Simulation summary

Rb3AuGe4 (No. 59) / LDA (remark: doubtful) / hole mass (harmonic mean over directions) 0.367 m_e
Ti2FePd9 (No. 123), sheared by +4.5% between the [001] and [100] axes / MS-PBEl / net moment 0.38 μB per atom
SrAl2ZrO6 (P4/mmm) / MACE-MPA-0 (machine-learned potential) / volume 10.3 Å³ per atom
RhNiCu3Al5 (P4mm) / PBEsol / volume 12.7 Å³ per atom
YTeSe2O (P4/nmm) / r2SCAN / density of states within about 0.2 eV of the Fermi level 0.138 states/eV per atom
GeH4 (P212121) / rev-vdW-DF2 / volume 13.5 Å³ per atom
MnN2S2 (No. 164) / TASK / hole mass (harmonic mean over directions) 0.857 m_e / largest spin moment on one atom 3.505 μB
PbZnS2O8 (No. 147) / PBEsol / hole mass (harmonic mean over directions) 2.287 m_e / shear modulus (Hill average) 28.89 GPa / Young's modulus (Hill average) 71.99 GPa / elastic constant C11 81.62 GPa / elastic constant C12 15.08 GPa
SrLa2Zn3Ag3 (No. 189) / PET-OMat-S (machine-learned potential) / elastic constant C44 14.50 GPa / Poisson's ratio (Hill average) 0.358 / longitudinal speed of sound in a polycrystal 3.104 km/s / transverse speed of sound in a polycrystal 1.458 km/s / elastic Debye temperature 167.7 K
Sr4TiCoO8 (No. 65), pressure: 12 GPa / r2SCAN (remark: doubtful: the run may have ended in a false, metastable or unconverged electronic or spin state) / density of states within about 0.4 eV of the Fermi level 0.294 states/eV per atom / spin polarisation near the Fermi level -64.91 % / largest spin moment on one atom 0.782 μB
PbNb2O6 (Pmma) / GAM / energy of formation -2.02 eV per atom
double perovskite Ca2LaNbO6, uniaxial [001] strain of +1%, laterally clamped / PBEsol / calculated band gap 3.33 eV
MnVSe3 (No. 11), (001) biaxial strain, ε = +1.5% / PBEsol+DMFT / largest lasting moment of a d shell in the paramagnet 3.810 μB / largest instantaneous moment of a d shell 3.944 μB
HfNb6C2N5 (No. 44) / SevenNet-0 (machine-learned potential) / volume 11.3 Å³ per atom
Y3ScO6 (No. 146), uniaxial [0001] strain of +1.6%, laterally clamped / r2SCAN+D3(BJ)-ATM / energy relative to the unstrained cell 2.086 meV/atom / uniaxial stress, positive in tension 3.051 GPa
CdMnAu2 (No. 225) / r2SCAN / energy of formation -0.25 eV per atom